compound & space group & case & functional & remark & result \\
\hline
Ga3 In1 Se3 Te1 & P3m1 & strained +1.2% in shear between [1$\bar{1}$00] and [11$\bar{2}$0] & r2SCAN+D3(BJ)-ATM & - & hole eff. mass (directional harmonic avg.) 0.266 m₀; E(ε) − E(0) 0.382 meV/atom; shearing stress (τ) 0.370 GPa \\
Ca2 O6 Pb1 Sn1 & P4/mmm & - & PBE & doubtful: it includes the strain energy of another functional's geometry & ΔE$_f$ -1.63 eV per atom \\
BaCa2PbO & P4/mmm & - & MACE-MPA-0 (machine-learned potential) & - & cell volume per atom 27.4 Å³ per atom \\
Bi1 Sb1 Sn1 Te4 & - & atomically thin sheet & revTPSS & doubtful & electron affinity 4.42 eV \\
Cd2 Hg1 S4 Zn1 & P3m1 & - & Stillinger-Weber (force field) & - & cell volume per atom 23.5 Å³ per atom \\
α-ditin pyrophosphate & P2$_1$/c & -1% (001) biaxial strain & HSE06@PBE & - & calculated lowest direct bandgap 4.274 eV \\
GaTaAs2Br2 & Pm & at 1.5 GPa & PBE+D3(BJ) & - & cell volume per atom 22.0 Å³ per atom \\
Co1 Ni1 Ru1 & I4mm & cell parameters taken from FeCoNi & PBE & - & Fermi-level density of states 1.231 states/eV per atom; mean Fermi velocity ⟨v$_F$⟩ 3.461 10⁵ m/s; DOS spin polarization near E$_F$ -6.82 %; largest atomic spin magnetic moment 1.114 Bohr magnetons \\
niobium hemicarbide & P$\bar{3}$m1 & - & PBEsol & - & cell volume per atom 13.8 Å³ per atom \\
GaAlN2 & P3m1 & +1.5% biaxial strain in the (0001) plane & PET-MAD-S 1.6 (machine-learned potential) & - & cell volume per atom 11.2 Å³ per atom \\
Ge3N4 & P31c & - & HSE06@PBE & - & calculated band gap 3.71 eV \\
Cu1 Na4 Tl3 & P$\bar{4}$m2 & - & PBE & - & theoretical density 6.295 g/cm^3; mean NN distance 3.155 angstrom; a-axis length 5.108 angstrom; lattice constant c 7.772 angstrom; mean distance between the copper site and the 8 closest atoms 3.107 angstrom \\
CPb3 & P-4m2 & - & PET-MAD-S 1.6 (machine-learned potential) & - & lowest zone-center optical phonon frequency (negative if imaginary) 25.75 cm⁻¹ \\
Co1 O9 Pb3 Ta2 & Cmm2 & - & PBE+U & - & a-axis length 5.821 angstrom; b 17.57 angstrom; lattice constant c 4.048 angstrom \\
Ca2 O6 Ti1 Zr1 & P4/mmm & cell parameters taken from Pb$_2$TiZrO$_6$ & r²SCAN & - & calculated lowest direct bandgap 2.864 eV \\
CuInSn & I4mm & - & PET-OMat-S (machine-learned potential) & - & ΔE$_f$ 0.08 eV per atom \\